Q: What does r2SCAN+SOC give for holes in Nb3Ba2CsO10 [P4/mmm]?
A: The Seebeck coefficient at 300 K (doping 1e+18 per cm³) is 620 μV/K, the Seebeck coefficient at 300 K (doping 1e+19 per cm³) is 421 μV/K, the Seebeck coefficient at 300 K (doping 1e+20 per cm³) is 226 μV/K and the Seebeck coefficient at 300 K (doping 1e+21 per cm³) is 88 μV/K.

Q: What does r2SCAN+SOC give for holes in ordered GeTe0.8S0.2 [Imm2] (remark: The undoped crystal's own electrons and holes change the coefficient by 10 μV/K or more up to 10¹⁹ per cm³ at 600 K and up to 10¹⁹ at 900 K, and the second set's often at heavier doping and lower temperature too. Those values hang on the gap, and on giving electrons and holes the same relaxation time. r2SCAN usually makes a gap too narrow. HSE06 gives these bands a gap of 0.47 eV)?
A: The Seebeck coefficient at 300 K (doping 1e+18 per cm³) is 321 μV/K, the Seebeck coefficient at 300 K (doping 1e+19 per cm³) is 163 μV/K, the Seebeck coefficient at 300 K (doping 1e+20 per cm³) is 86 μV/K and the Seebeck coefficient at 300 K (doping 1e+21 per cm³) is 36 μV/K.

Q: What does HSE06+SOC give for electrons in Ca4Al2Si2O11 [C2]?
A: The Seebeck coefficient at 300 K (doping 1e+18 per cm³) is -394 μV/K, the Seebeck coefficient at 300 K (doping 1e+19 per cm³) is -205 μV/K and the Seebeck coefficient at 300 K (doping 1e+20 per cm³) is -65 μV/K.

Q: What does r2SCAN+SOC give for holes in benitoite-type TiBaSi3O9?
A: The Seebeck coefficient at 300 K (doping 1e+18 per cm³) is 696 μV/K, the Seebeck coefficient at 300 K (doping 1e+19 per cm³) is 498 μV/K, the Seebeck coefficient at 300 K (doping 1e+20 per cm³) is 299 μV/K and the Seebeck coefficient at 300 K (doping 1e+21 per cm³) is 108 μV/K.